{"formula": "Nb₄Co₄Sn₃Pb", "sg": "No. 215", "case": "Bi at the Sn position, on 1 of 6 sublattice sites", "xc": "DFT (r2SCAN)", "remark": "doubtful: it includes the strain energy of another functional's geometry", "substitution energy [eV]": 1.39}
{"formula": "GeSb₂S₄", "sg": "No. 160", "case": "B at the Ge position, on 1 of 4 sublattice sites", "xc": "PET-OMat-S (machine-learned potential)", "remark": "doubtful: it includes the strain energy of another functional's geometry", "substitution energy [eV]": -0.01}
{"formula": "SnSi₄C₅", "sg": "No. 156", "case": "Ge at the Sn position, on 1 of 4 sublattice sites", "xc": "DFT (PBEsol)", "substitution energy [eV]": -1.81}
{"formula": "Ti₄S₄TeSe₃", "case": "Cl at the Se position in a sheet, on 1 of 9 sublattice sites", "xc": "PET-MAD-S 1.6 (machine-learned potential)", "substitution energy [eV]": -1.18}
{"formula": "Hf₃ZrS₇Se", "sg": "No. 1", "case": "Y at the Hf position (site 2 of 3), on 1 of 6 sublattice sites", "xc": "DFT (LDA)", "remark": "doubtful: it includes the strain energy of another functional's geometry", "substitution energy [eV]": 0.36}
{"formula": "Pt2Si", "sg": "P31m", "case": "Pd substituting for Pt (11-fold site), 1 in 18", "xc": "DFT (r2SCAN)", "remark": "doubtful: it includes the strain energy of another functional's geometry", "substitution energy [eV]": -0.37}
{"formula": "In₄AlP₅", "sg": "No. 82", "case": "As at the P position (next to 4 In), on 1 of 15 sublattice sites", "xc": "PET-MAD-S 1.6 (machine-learned potential)", "substitution energy [eV]": 0.04}
{"formula": "IrWO₅", "sg": "No. 38", "case": "Ta at the W position, on 1 of 4 sublattice sites", "xc": "DFT (r2SCAN)", "substitution energy [eV]": -2.63}
{"formula": "InGa₃P₄", "sg": "No. 160", "case": "As at the P position (site 1 of 4), on 1 of 16 sublattice sites", "xc": "DFT (PBEsol)", "remark": "doubtful", "substitution energy [eV]": 0.29}
{"formula": "fcc copper", "case": "substitutional Ag atom, on 1 of 27 sublattice sites", "xc": "DFT (PBEsol)", "substitution energy [eV]": 0.45}
{"formula": "PbSnSTe", "sg": "R3m", "case": "Bi substituting for Te, 1 in 7", "xc": "DFT (PBE)", "remark": "doubtful", "substitution energy [eV]": 1.48}
{"formula": "Hf₃C₂N", "sg": "No. 139", "case": "Nb at the Hf position (next to 2 C and 4 N), on 1 of 15 sublattice sites", "xc": "DFT (PBE)", "remark": "doubtful: it includes the strain energy of another functional's geometry", "substitution energy [eV]": 1.47}
{"formula": "Zr₂Ti₃N₅", "sg": "No. 166", "case": "Bi at the Zr position, on 1 of 8 sublattice sites", "xc": "DFT (r2SCAN)", "substitution energy [eV]": 8.27}
{"formula": "Ni₄As₃Se₅", "sg": "No. 146", "case": "Mg at the Ni position (next to 3 As and 3 Se), on 1 of 8 sublattice sites", "xc": "PET-OMat-S (machine-learned potential)", "substitution energy [eV]": -0.02}
{"formula": "LiFeAs (lithium iron arsenide)", "sg": "No. 129", "case": "Ni at the Li position, on 1 of 8 sublattice sites", "xc": "DFT (PBEsol)", "substitution energy [eV]": 0.99}
{"formula": "Ge₃C", "sg": "No. 164", "case": "Sb at the Ge position (next to 4 Ge), on 1 of 24 sublattice sites", "xc": "PET-OMAD-S (machine-learned potential)", "substitution energy [eV]": 1.23}
{"formula": "As2Te3", "sg": "C2/m", "case": "S substituting for Te (site 2 of 3), 1 in 18", "xc": "PBE+D3(BJ)", "remark": "doubtful", "substitution energy [eV]": -0.28}
{"formula": "AlOCl (aluminium oxychloride)", "sg": "No. 59", "case": "P at the O position, on 1 of 8 sublattice sites", "xc": "SevenNet-l3i5+D3(BJ) (machine-learned potential)", "remark": "doubtful: it relaxed to a cell whose proportions differ from the given one's by over 8%", "substitution energy [eV]": 7.79}
{"formula": "CuZnS₂", "sg": "No. 156", "case": "Ag at the Cu position, (0001)-oriented, in-plane biaxial strain of +2%, 1 of 9 sites doped", "xc": "r2SCAN+SOC", "remark": "doubtful: it includes the strain energy of another functional's geometry", "substitution energy [eV]": 0.62}
{"formula": "3R-calcium disilicide", "case": "As at the Si position, on 1 of 32 sublattice sites", "xc": "DFT (r2SCAN)", "substitution energy [eV]": -0.20}
{"formula": "GeSi3C3Sn", "sg": "P3m1", "case": "Ga substituting for Ge, 1 in 4", "xc": "DFT (PBE)", "remark": "doubtful", "substitution energy [eV]": -0.20}
{"formula": "Ir₂NbVO₈", "sg": "No. 47", "case": "Cl at the O position (next to 1 Ir and 2 Nb), on 1 of 16 sublattice sites", "xc": "DFT (LDA)", "remark": "doubtful: it includes the strain energy of another functional's geometry", "substitution energy [eV]": 3.91}
{"formula": "HfZrSi₂O₈", "sg": "No. 119", "case": "Al at the Si position (site 2 of 2), on 1 of 6 sublattice sites", "xc": "AM05", "remark": "doubtful: it includes the strain energy of another functional's geometry", "substitution energy [eV]": 2.82}
{"formula": "Mg₂Zr₃O₈", "sg": "No. 186", "case": "Ta at the Zr position, on 1 of 6 sublattice sites", "xc": "MACE-MPA-0 (machine-learned potential)", "substitution energy [eV]": 1.18}
{"formula": "MoN (molybdenum mononitride)", "sg": "No. 194", "case": "Mn at the Mo position (site 2 of 2), on 1 of 16 sublattice sites", "xc": "DFT (PBE)", "substitution energy [eV]": 0.23}
{"formula": "Ti₄BNS₂", "sg": "No. 164", "case": "C at the N position, on 1 of 4 sublattice sites", "xc": "MACE-MPA-0 (machine-learned potential)", "substitution energy [eV]": 1.34}
{"formula": "Ga₄Se₃S", "case": "Pb at the Ga position (site 4 of 4) in a sheet, on 1 of 16 sublattice sites", "xc": "DFT (PBEsol)", "remark": "doubtful", "substitution energy [eV]": 1.79}
{"formula": "D019 WIr₃", "sg": "No. 194", "case": "Mo at the W position, on 1 of 6 sublattice sites", "xc": "SevenNet-0 (machine-learned potential)", "substitution energy [eV]": -0.01}
{"formula": "SiSn", "sg": "No. 156", "case": "Pb at the Sn position (next to 4 Sn), on 1 of 12 sublattice sites", "xc": "DFT (PBEsol)", "substitution energy [eV]": 0.50}
{"formula": "WO₃ (tungsten(VI) oxide)", "sg": "No. 221", "case": "F at the O position, on 1 of 24 sublattice sites", "xc": "DFT (PBEsol)", "remark": "doubtful", "substitution energy [eV]": -1.49}
{"formula": "GeSi₇", "sg": "No. 160", "case": "Co at the Si position (site 7 of 7), on 1 of 28 sublattice sites", "xc": "DFT (PBEsol)", "substitution energy [eV]": 1.48}
{"formula": "NaO₄I", "sg": "No. 15", "case": "F at the O position, on 1 of 16 sublattice sites", "xc": "LAK", "remark": "doubtful: it includes the strain energy of another functional's geometry", "substitution energy [eV]": -1.36}